Formula & Case & Method & Remark & Adsorption free energy in the harmonic approximation at 200 °C and 10 Pa [eV] & Adsorption free energy in the harmonic approximation at 300 °C and 10 Pa [eV] & Adsorption free energy in the harmonic approximation at 400 °C and 10 Pa [eV] \\
\hline
Si(CH3)3(N(CH3)2) adsorbed on Mo(110) & - & rev-vdW-DF2 & this method missed its lab check on binding energies & 0.28 & 0.57 & 0.86 \\
CH$_3$CH$_2$OH adsorbate on Co(0001) & - & rev-vdW-DF2 & this method missed its lab check on binding energies & 0.56 & 0.80 & 1.03 \\
NH3 adsorbed on Si-terminated ZrSi2(021) (axes c < a < b) & - & rev-vdW-DF2 & this method missed its lab check on binding energies & 0.22 & 0.45 & 0.68 \\
CH$_3$Cl on the Al-terminated (110) surface of Al$_3$Ti & - & r2SCAN+rVV10//rev-vdW-DF2 & the same calculation in rev-vdW-DF2 missed its lab check on binding energies & 0.70 & 0.90 & 1.09 \\
SiH3N(CH3)2 adsorbed on Ni-terminated δ-Ni2Si(100) (axes b < a < c) & - & rev-vdW-DF2 & this method missed its lab check on binding energies; some starts fell apart, so it may be short-lived & -0.81 & -0.51 & -0.22 \\
CH$_3$C(O)CHCCH$_2$ on the Si-terminated (111) surface of NiSi$_2$ & - & optB88-vdW//rev-vdW-DF2 & the same calculation in rev-vdW-DF2 missed its lab check on binding energies & -1.23 & -0.90 & -0.58 \\
SiI(CH3)3 adsorbed on Cu(111) & - & r2SCAN+rVV10//rev-vdW-DF2 & the same calculation in rev-vdW-DF2 missed its lab check on binding energies & 0.37 & 0.61 & 0.85 \\
Al(acac)Cl$_2$* on Al/Ni-terminated NiAl(110) & acac: acetylacetonate & optB88-vdW//rev-vdW-DF2 & the same calculation in rev-vdW-DF2 missed its lab check on binding energies & 0.25 & 0.53 & 0.80 \\
AlCl₂I adsorbed on the Al-terminated (110) surface of γ-TiAl & - & optB88-vdW//rev-vdW-DF2 & the same calculation in rev-vdW-DF2 missed its lab check on binding energies; some starts fell apart, so it may be short-lived & -0.75 & -0.48 & -0.21 \\
SiClF3 adsorbed on Co/Si-terminated CoSi(100) & - & optB88-vdW//rev-vdW-DF2 & the same calculation in rev-vdW-DF2 missed its lab check on binding energies & 0.71 & 0.95 & 1.18 \\
surface-bound Al(N(CH$_3$)$_2$)F$_2$ on RuAl (100), Al-terminated & - & r2SCAN+rVV10//rev-vdW-DF2 & the same calculation in rev-vdW-DF2 missed its lab check on binding energies & -1.78 & -1.48 & -1.19 \\
c-CH$_2$CH$_2$CH$_2$CH$_2$CH$_2$CH$_2$ adsorbed on TiSi(210) with Si termination (cell axes b < c < a) & - & rev-vdW-DF2 & this method missed its lab check on binding energies & 0.55 & 0.78 & 1.00 \\